Simulation summary

1. CuInSe2 (110) with a Ga2AsP (112) [zincblende (110)] overlayer, fit 2: r2SCAN+rVV10 with dielectric-dependent hybrid r2SCAN band edges (remark: not checked against measurements) valence-band offset (Ga2AsP minus CuInSe2) -0.04 eV, conduction-band offset (Ga2AsP minus CuInSe2) 1.03 eV